OH- and H-passivated Ge(100)-2×1 (one of each per dimer, OH lining one side of the row and H the other), Cl atom (bonded to Ge of the surface; accepting an H bond from O) of reacted ZrCl4 (split into Cl3HOZr (with OH from the slab, on O) and Cl (on Ge)), coverage 0.78 × 10¹⁴ cm⁻² / r2SCAN ΔSCF on r2SCAN+rVV10 geometries (remark: its lab check passed, but had no case like this; other products may be lower) / Cl 2p3/2 BE (vs. E_vac of the adsorbate-free surface, one-point calibration to experiment): 203.43 eV
hydroxylated wurtzite ZnO(0001), with 5.6 bridging OH per nm², Cl atom (in Cl4Ta; bonded to Ta; Cl-Ta 2.42 Å) of reacted TaCl5 (split into Cl4Ta (on O and Zn) and Cl (on Zn)), coverage 0.92 per nm² / r2SCAN ΔSCF on r2SCAN+rVV10 geometries (remark: its lab check passed, but had no case like this; the slab has an unscreened polarization field; the slab's own field lowers the top's lines by roughly 0.2 eV against the substrate's; other products may be lower) / Cl 2p3/2 BE (vs. E_vac of the adsorbate-free surface, one-point calibration to experiment): 201.20 eV
clean Pt(111), Cl atom (bonded to 3 Pt of the surface) of the adsorbed product of the step AlCl3 → AlCl2* + Cl*, coverage 0.94 × 10¹⁴ cm⁻² / PBEsol ΔSCF on r2SCAN+rVV10 geometries (remark: its lab check passed, but had no case like this; the program warned about the relaxation's electronic state; the product may have lower forms) / Cl 2p3/2 BE (vs. EF, one-point calibration to experiment): 198.60 eV
clean m-HfO2(001), Cl atom (bonded to Cl, and to O and Hf of the surface) of intact adsorbed Cl2, coverage 0.95 × 10¹⁴ cm⁻² / HSE06 ΔSCF on r2SCAN+rVV10 geometries (remark: its lab check passed, but had no case like this; the surface is metastable, as it has a lower form; partly dissociated, with a bond stretched by over 18%; at best metastable, as a reacted form is lower; a bond of the surface opens; less sure, as electrons probably drifted into a level that the hole pulls down) / Cl 2p3/2 BE (vs. E_vac of the adsorbate-free surface, one-point calibration to experiment): 206.83 eV